Computed values

Crystal & Space group & Theory & Calculated band gap [eV] \\
\hline
Ba3Br2Cl4 & Amm2 & r2SCAN+D3(BJ)-ATM & 4.8 \\